Calculations on In3Ba2Ge (Pmm2) with DFT (r2SCAN) yield a worst-axis ρ_0λ of 42.6 ×10⁻¹⁶ Ω m².